DFT results

orthorhombic Nb1 Ti2 Zn1 in Cmmm, #65; HSE06 hybrid DFT; density of states within about 0.4 eV of the Fermi level 0.984 states/eV per atom; highest zone-centre vibration of the computed cell 256.8 cm⁻¹
rhombohedral Mg3 Pb4 S7 in R-3m, #166, [0001] axis strained uniaxially by +1.5%; DFT (PBEsol); density of states within about 0.4 eV of the Fermi level 0.053 states/eV per atom; energy relative to the unstrained cell 1.237 meV/atom; uniaxial stress, positive in tension 1.204 GPa
orthorhombic La1 Pt2 Sc1 Zn1 in F222, #22; HSE06 hybrid DFT; density of states within about 0.4 eV of the Fermi level 0.518 states/eV per atom
orthorhombic Ir2 Nb1 O8 V1 in Immm, #71; PBEsol+U; density of states within about 0.4 eV of the Fermi level 0.312 states/eV per atom; spin polarisation near the Fermi level 2.87 %; largest spin moment on one atom 1.248 μB